Simulation summary

Calculations on PbGeTe2 (space group R3m) (temperature: 600, carriers: holes, doping: 19) with AMSET in r2SCAN with spin-orbit coupling yield a S (AMSET, p = 10¹⁹ cm⁻³, T = 600 K) of 400 μV/K.